Q: What does r²SCAN give for Sn-substituted wurtzite Zn0.67Mg0.33O (cation-site fraction 2.08%) with compensating cation vacancies (cation-site fraction 2.08%) (stress-free, one quasi-random Zn30Mg16SnO48 cell) (remark: the same calculation in r2SCAN+rVV10 missed its lab check)?
A: The ε∞,⊥ is 3.64 and the high-frequency dielectric constant parallel to the c axis is 3.73.

Task: estimate the r2SCAN ΔSCF on r2SCAN+rVV10 geometries result for a surface O atom (bonded to 3 Zr, and to Mo of the adsorbate; 1.2 Å below the adsorbate-free surface's top heavy atom) beside the adsorbed product of the step MoO2Cl2 → MoO2Cl* + Cl* on bare monoclinic ZrO2(-111) (coverage 0.75 per nm²) (remark: its lab check passed, but had no case like this; the product may have lower forms).
Answer: EB(O 1s) (adsorbate-free surface E_vac = 0, calibrated to one experimental line) 535.27 eV, ΔBE(O 1s) vs. the substrate peak 0.12 eV, initial-state part of BE(O 1s) − BE(substrate O 1s) 0.08 eV and final-state contribution to the O 1s core-level shift relative to the substrate peak 0.04 eV

Q: What does ωB97M-V//ωB97X-D3(BJ) give for the gas-phase dissociation SiH3(StBu)⁺ → SiH3⁺ + StBu (remark: not checked against measurements)?
A: The dissociation energy at 0 K is 3.00 eV.

Task: estimate the LDA result for Pr-doped monoclinic HfO2 (P21/c) with Pr on 6.25% of cation sites and charge-compensating vacancies on 1.56% of O sites (stress-free, one quasi-random Hf30Pr2O63 cell) (remark: not checked against measurements; 4f levels left out).
Answer: theoretical E_gap (counting any defect levels) 3.5 eV